First-principles data

clean Rh(111) surface, reaction HfCl4 → HfCl3* + Cl*, 0.99 nm² cell; r2SCAN+rVV10 (remark: r2SCAN+rVV10's magnetism here may be an artefact); dTS(Hf–Cl) of the bond cleaved in the reaction 3.17 Å; lower limit of the transition-state imaginary frequency 92 cm^-1; ZPE(TS) − ZPE(separated reactants) 0.00 eV
hydroxylated (101) face of α-cristobalite (SiO2) bearing 4.9 Q³ silanols per nm², etch step (*O)3HfF + HCl(g) → (*O)2HfClF···*OH (HCl adding across the Hf-O back bond; Hf in place of the reacting Si atom), 1.63 nm² cell; r2SCAN+rVV10; Hf-Cl distance at the transition state (a bond that the reaction forms) 2.76 Å; O-H distance at the transition state (a bond that the reaction forms) 1.50 Å; scissile Cl–H bond length in the transition structure 1.38 Å